DFT results

| Formula | Case | Functional | Remark | lg of the substrate-to-substrate uptake rate ratio, Ru(0001) divided by SiOCH, T = 150 °C | lg of the substrate-to-substrate uptake rate ratio, Ru(0001) divided by SiOCH, T = 250 °C |
|---|---|---|---|---|---|
| bare Ru(0001) surface versus a methylated amorphous SiO2 surface used to model SiOCH, with 2.8 Si-CH3 and 1.4 OH per nm² | initial uptake of bis(ethylcyclopentadienyl)ruthenium after the inhibitor butylphosphonic acid (100 Pa; a full layer wherever it stays), precursor pressure of 10 Pa | transition-state theory on rev-vdW-DF2//r2SCAN+rVV10 (no better than guessing on published processes) | this method missed its lab check on sticking probabilities; first steps on ideal surfaces, not a film's selectivity; one patch of a glass that a learned potential made; the slab may have a lower form; this approach missed its lab check on selectivity; uptake on Ru(0001) may be too low | -68.2 | -55.5 |